Computed values

sX-LDA predicts that HfO4Pt (Cmmm, no. 65) (input structure in space group P2/m) (remark: doubtful: it includes the strain energy of another functional's geometry) has an energy relative to the I41md structure of -18.85 meV/atom.